Simulation summary

We ran r2SCAN on CaCoCuO6Sm (Cm) and found that its formation energy from the elements is -2.10 eV/atom.
We ran HSE06 on GaO4Sb (Pmn2_1) and found that its magnetic moment is 0.00 Bohr magnetons per atom.
When RaTe3 (P-42_1m) is calculated with r²SCAN+rVV10, the theoretical density is 6.86 g/cc, the energy relative to competing phases is -33 meV per atom and the E_coh is 3.35 eV/atom.
We ran r²SCAN+rVV10 on Y2C2HCl (C2/m) and found that its formation energy from the elements is -1.09 eV/atom.